Calculated properties

Q: What does DFT (PBEsol) give for PtMnSb (space group I-4m2) (remark: not the ground state)?
A: The formation energy per atom is -0.24 eV atom⁻¹.

Task: estimate the DFT (PBEsol) result for sidorenkite (Na₃MnCPO₇) (+1% strain applied along the [001] axis).
Answer: CBM effective mass 0.53 m0

Q: What does DFT (PBE) give for trigonal ordered In₀.₅Ga₀.₅N (space group P3m1) (P = 6 GPa)?
A: The lattice parameter along the a axis is 3.350 Å, the c-axis lattice parameter is 5.500 Å, the density is 6.603 g cm⁻³ and the mean nearest-neighbour (NN) spacing is 1.992 Å.

Task: estimate the DFT (PBEsol) result for Sc2AlIn3N6 (space group P2/m).
Answer: formation energy per atom -0.76 eV atom⁻¹

Q: What does WC give for monoclinic ordered Sn₁.₅GeSi₀.₅N₄ (space group Pm) (+1% (001) biaxial strain)?
A: The calculated minimum direct band gap is 1.001 eV.

Q: What does DFT-LDA give for orthorhombic ordered Ga₀.₅Al₀.₅P₀.₅Sb₀.₅ (space group Pmm2)?
A: The shear modulus (VRH average) is 38.85 GPa and the E_Hill is 98.58 GPa.

Q: What does mBJ give for cubic lead(II) titanate (space group Pm3̄m) (relaxed from Pm-3m)?
A: The calculated band-gap energy is 2.15 eV.

Task: estimate the DFT (PBEsol) result for monoclinic ordered Cd₀.₂Zn₀.₈O (space group Cm) (remark: doubtful: the gap is so narrow that the bands may be inverted).
Answer: CBM effective mass 0.06 m0